crystal & symmetry & case & method & remark & result \\
\hline
YSnSbS$_{4}$ & - & 2D slab, lattice parameters set to ScSnSbS$_{4}$ values & HSEsol & doubtful & E$_{vac}$ − E$_{VBM}$ 5.72 eV \\
PbGe$_{2}$SiO$_{8}$ & No. 3 & - & LDA & doubtful: it includes the strain energy of another functional's geometry & formation enthalpy -1.97 eV/atom \\
MgZn$_{4}$O$_{5}$ (magnesium zinc oxide) & No. 8 & under biaxial strain of -2% in the (100) plane & rigid-ion Morse (force field) & - & average volume per atom 11.6 Å^3/atom \\
InVSe4 & P2/m & - & PBE+D3(BJ) & - & density of states within about 0.2 eV of the Fermi energy 0.547 states/eV per atom; near-E$_{F}$ spin polarization 27.58 %; largest single-site spin moment (m$_{max}$) 0.586 μ_B \\
CrSnTe$_{3}$ (chromium tin telluride) & - & 2D slab & HSE03 & - & magnetization M 0.60 μ_B/atom \\
BaSrTiPbO$_{6}$ & No. 25 & biaxially strained by +2.4% in the (001) plane, cell otherwise fixed & PBE & doubtful & hole effective mass m$_{h}$* harmonically averaged over directions 1.440 m₀ \\
intermetallic CoAg$_{2}$NiAl$_{4}$ & No. 107 & - & PBEsol & - & theoretical bandgap 0.00 eV \\
MnZnSe2 & Cm & - & mBJ & - & magnetization M 0.00 μ_B/atom \\
WMoN$_{2}$ (tungsten molybdenum nitride) & No. 25 & - & PBE & - & length of lattice vector a 2.869 Å; cell length b 2.878 Å; lattice parameter c 4.976 Å; density 12.44 g cm⁻³; average nearest-neighbour interatomic distance 2.176 Å; shortest N–X distance (X in the first shell) 2.159 Å \\
TaW & Cmmm & -2.4% biaxial strain in the (100) plane & CHGNet 0.3.0 (machine-learned potential) & - & strain energy per atom 10.40 meV/atom; avg. in-plane stress (+ = tension) -4.144 GPa \\
SnSi$_{7}$ (tin silicide) & No. 6 & under biaxial strain of +1.5% in the (100) plane & AM05 & - & average volume per atom 22.2 Å^3/atom \\
B2 ErZn & No. 221 & uniaxial [110] strain of -1% & PBEsol & - & average volume per atom 21.4 Å^3/atom \\